DFT results

ScPt5Si [P4/mmm] by PBEsol => B_0 229 GPa
Hf5SnSe12 [F222] by r²SCAN => B_0 44 GPa
Cd4SnSiO8 [I-4] by PBEsol => B_0 63 GPa
Cs3La3S3Te2Se [Cm] by SevenNet-0 (machine-learned potential) => B_0 24 GPa
La4Ru4SiGe3 [I4mm] by PET-OMAD-S (machine-learned potential) => B_0 80 GPa
LaTiNi2Ge2 [P-3m1] by PBEsol => B_0 124 GPa
Pb3SnO [Pm-3m] by MACE-MPA-0 (machine-learned potential) => B_0 64 GPa
ordered In0.8Al0.2N [R3m] by PBEsol => B_0 145 GPa
Zr3Ru2NbN6 [P3m1] by PBEsol => B_0 297 GPa
La2YF3At6 [Cm] by PET-MAD-S 1.6+D3(BJ) (machine-learned potential) => B_0 26 GPa
Li2MgGeTe4 [I-4] by LDA => B_0 29 GPa
NiRh3Si8 [Pm-3m] by PBEsol => B_0 176 GPa
RhPt3B4 [C222] by PET-OMat-S (machine-learned potential) (remark: doubtful: the cell is unstable against strain in DFT) => B_0 180 GPa
Co2Al2GaSi [Imma] by PBEsol => B_0 140 GPa
Sn3S4Se2 [C2/m] by rVV10 => B_0 35 GPa
BaCdCuAs2 [I-4m2] by PBEsol => B_0 58 GPa